{"compound": "intermetallic Co2AgAl2", "space_group": "R3m, no. 160", "method": "r²SCAN+rVV10", "remark": "doubtful: the run may have ended in a false, metastable or unconverged electronic or spin state", "density of states within about 0.4 eV of the Fermi level [states/eV per atom]": 0.592, "spin polarisation near the Fermi level [%]": -43.09}
{"compound": "Sn2Ge2STe3", "space_group": "Pm", "system": "neutral Te vacancy (next to 1 Ge and 2 Sn), 32-atom cell, from the pure elements", "method": "r²SCAN+rVV10", "formation energy [eV]": 1.83}
{"compound": "FeCo3Ga4", "space_group": "P4/mmm", "system": "Al substituting for Ga (next to 4 Co and 4 Fe), 6.25% Al", "method": "r2SCAN meta-GGA", "remark": "doubtful", "lattice constant a [Å]": 2.834, "lattice constant c [Å]": 11.92, "mean distance from the doped site to its 8 nearest neighbours [Å]": 2.540, "change in volume per atom [%]": -0.077}
{"compound": "MoN (molybdenum nitride)", "space_group": "P3m1, no. 156", "system": "Sb dopant on a Mo site, 1/18 substitution", "method": "HSE06 hybrid DFT", "density of states within about 0.4 eV of the Fermi level [states/eV per atom]": 0.405}